Computed values

compound	symmetry	theory	result	experimental value
double perovskite Sr2CeIrO6	-	r²SCAN	magnetic ordering (Curie) temperature 59 K; magnetic ordering temperature in the mean-field approximation 80 K; θ_CW 80 K; spin-wave stiffness 190 meV Å²; A_ex 0.54 pJ/m	-
monoclinic Na2Tl2IrO6	C2/m, #12	r²SCAN	magnetic ordering (Curie) temperature 235 K; magnon band width 368 meV	-
hexagonal Ca3Ag5F12	P-62m, #189	r²SCAN	magnetic ordering (Curie) temperature 7.5 K; spin-wave stiffness 66 meV Å²; A_ex 0.09 pJ/m	-
Bi2NiTcO6	P21/c	r²SCAN	magnetic ordering (Curie) temperature 71 K; magnetic ordering temperature in the mean-field approximation 113 K; θ_CW -144 K; magnon band width 36 meV; spin-wave stiffness 196 meV Å²; A_ex 0.64 pJ/m	-
Sr2CoScAsO3	P4/nmm	r²SCAN	magnetic ordering (Curie) temperature 32 K; magnetic ordering temperature in the mean-field approximation 45 K; θ_CW 45 K	Curie temperature 48 K (Sr2GaO3CuS type, polycrystal), Curie-Weiss temperature 78 K (polycrystal, Curie-Weiss fit)
VCr2Si6	C222	r²SCAN	magnetic ordering (Curie) temperature 60 K	-
trigonal TaCr3Ga2C2	P3m1, #156	r²SCAN	magnetic ordering (Curie) temperature 386 K; magnetic ordering temperature in the mean-field approximation 895 K; θ_CW -207 K; magnon band width 473 meV	-
VNi5Ga4	P4/mmm	r²SCAN	magnetic ordering (Curie) temperature 131 K	-
orthorhombic La12Co5Bi	Immm, #71	r²SCAN	magnetic ordering (Curie) temperature 122 K; magnon band width 386 meV	-
LaRh3B	Pm-3m	r²SCAN	magnetic ordering (Curie) temperature 115 K	-
monoclinic MgNiFe4O8	C2/m, #12	r²SCAN	magnetic ordering (Curie) temperature 714 K; magnetic ordering temperature in the mean-field approximation 992 K; θ_CW -1100 K; magnon band width 145 meV; spin-wave stiffness 2090 meV Å²; A_ex 11 pJ/m	-
monoclinic CaEu2(BO3)2	C2/m, #12	r2SCAN+U	magnetic ordering (Curie) temperature 8.9 K; magnetic ordering temperature in the mean-field approximation 21 K; θ_CW 21 K; magnon band width 2.7 meV; spin-wave stiffness 2.1 meV Å²; A_ex 0.09 pJ/m	-